{"compound": "a-InGaO (In:Ga = 1:5)", "system": "O atom (of a hydroxyl; neighbours Ga at 1.84 Å (which has 4 O), Ga at 1.89 Å (5 O); H at 1.027 Å; 1.03 Å from the defect) at interstitial H (charge +1; as a hydroxyl; nearest metals Ga at 2.3 Å, Ga at 2.5 Å, In at 2.8 Å, Ga at 2.8 Å and In at 3.3 Å)", "method": "HSE06 on r2SCAN geometries", "remark": "such values missed their lab check; a learned potential made the glass; includes a lasting rearrangement of the glass", "¹⁷O quadrupolar coupling constant C_Q [MHz]": 8.31, "asymmetry parameter η of the electric field gradient tensor": 0.03}
{"compound": "a-InGaO (In:Ga = 1:2)", "system": "O atom (bonded to 1 In and 2 Ga; 3.28 Å from the defect) at an O vacancy holding one H (charge +1; as H on metal; the missing O was bonded to 1 In and 3 Ga; nearest metals Ga at 1.9 Å, Ga at 1.9 Å, Ga at 2.2 Å, In at 2.3 Å and Ga at 3.4 Å)", "method": "r2SCAN", "remark": "such values missed their lab check; a learned potential made the glass", "¹⁷O quadrupolar coupling constant C_Q [MHz]": 5.28, "asymmetry parameter η of the electric field gradient tensor": 0.17}
{"compound": "a-GaZnO (Ga:Zn = 2:1)", "system": "O atom (bonded to 2 Ga and 1 Zn at 1.83 to 1.97 Å) (the higher in coupling of 2 such), quenched structure 4, no defects", "method": "LAK on r2SCAN geometries", "remark": "such values missed their lab check; a learned potential made the glass", "¹⁷O quadrupolar coupling constant C_Q [MHz]": 5.44}